r2SCAN+rVV10//rev-vdW-DF2 gives the reaction Ir(C2H4)2(acac)* → Ir(C2H4)(acac)* + C2H4* on Ir(111) precovered with 7.4 Si per nm² (1.61 nm² cell, acac: acetylacetonate) (remark: the same calculation in rev-vdW-DF2 missed its lab check on clean surfaces' barriers; the surface itself rearranges) a transition-state energy relative to the adsorbed reactant of 1.07 eV and an energy of the activated complex relative to the reactant in the gas phase of -2.80 eV. optB88-vdW//rev-vdW-DF2 gives bond scission in adsorbed CH2CHCC yielding CHCHCC* + H* on the Si/Ti-terminated (131) plane of the C54 polymorph of TiSi2 (Miller indices for a < b < c) (remark: the same calculation in rev-vdW-DF2 missed its lab check) a transition-state energy relative to the adsorbed reactant of 0.70 eV. r2SCAN+rVV10//rev-vdW-DF2 predicts that SiH3N(CH3)2* → N(CH3)2* + SiH3* on CH2CHCH2-precovered (1.7 nm⁻²) Ni/Si-terminated NiSi(111) (1.16 nm² surface supercell) (remark: the same calculation in rev-vdW-DF2 missed its lab check on clean surfaces' barriers; an adsorbed state may be short-lived) has a transition-state energy relative to the adsorbed reactant of 0.22 eV. rev-vdW-DF2 gives the SiH2Cl2* → SiH2Cl* + Cl* step on Si-terminated CoSi2(111) at an N,N'-diisopropylacetamidinate (iPr-amd) precoverage of 1.3 nm⁻² (1.49 nm² cell, iPr-amd: N,N'-diisopropylacetamidinate) (remark: this method missed its lab check on clean surfaces' barriers) a transition-state energy relative to the adsorbed reactant of 0.92 eV, a reverse barrier referenced to the products adsorbed separately of 1.83 eV and an energy of the activated complex relative to the reactant in the gas phase of 0.56 eV. optB88-vdW//rev-vdW-DF2 predicts that CH3CH2OH* → CH3CHOH* + H* on Mo(110) precovered with 10.7 CO/nm² (1.12 nm² surface supercell) (remark: the same calculation in rev-vdW-DF2 missed its lab check on clean surfaces' barriers) has a transition-state energy relative to the adsorbed reactant of 1.35 eV and an energy of the activated complex relative to the reactant in the gas phase of 0.88 eV. rev-vdW-DF2 predicts that the reaction Hf(CH3)2Cp2* → Hf(CH3)Cp2* + CH3* on Si-terminated HfSi(210) (axes b < c < a) (remark: this method missed its lab check; the barrier may be too low, as DFT didn't follow the whole path) has a transition-state energy relative to the adsorbed reactant of 0.69 eV and an energy of the activated complex relative to the reactant in the gas phase of -0.58 eV. rev-vdW-DF2 gives the reaction CHC* → C2* + H* on Si/Ti-terminated Ti5Si3(0001) (remark: this method missed its lab check; the program warned about an electronic state) a transition-state energy relative to the adsorbed reactant of 1.30 eV. optB88-vdW//rev-vdW-DF2 predicts that *AlClI2 → *AlI2 + *Cl on NiAl(100) (Al-terminated) (remark: the same calculation in rev-vdW-DF2 missed its lab check) has a transition-state energy relative to the adsorbed reactant of 0.29 eV and an energy of the activated complex relative to the reactant in the gas phase of -2.82 eV. optB88-vdW//rev-vdW-DF2 gives the reaction Mo(CO)3* → Mo(CO)2* + CO* on Si-terminated Mo5Si3(110) (remark: the same calculation in rev-vdW-DF2 missed its lab check; the saddle has no imaginary mode on a rigid slab; the barrier may be too low, as DFT didn't follow the whole path) a transition-state energy relative to the adsorbed reactant of 1.59 eV. RPBE//rev-vdW-DF2 gives the reaction (CH3)3CNH2* → CH3C(CH2)(CH3)NH2* + H* on Ru(0001) precovered with 1.3 hfac per nm² (1.59 nm² cell, hfac: hexafluoroacetylacetonate) a transition-state energy relative to the adsorbed reactant of 0.69 eV. rev-vdW-DF2 predicts that the dissociation of adsorbed PtHF5 into adsorbed PtF5 and H on Pt(111) (remark: this method missed its lab check; the path may rise further; only an estimate, as no saddle converged; further bonds break past the saddle) has a transition-state energy relative to the adsorbed reactant of 1.01 eV. r2SCAN+rVV10//rev-vdW-DF2 predicts that AlCl3* → AlCl2* + Cl* on Al/Sc-terminated Al3Sc(111) with 2.5 acac per nm² (2.03 nm² cell, acac: acetylacetonate) (remark: the same calculation in rev-vdW-DF2 missed its lab check on clean surfaces' barriers; the layer rearranges into a higher form than its reference, and a lower one may exist; the barrier may be too high, as the path starts above the reactants' lowest state) has a transition-state energy relative to the adsorbed reactant of 0.80 eV.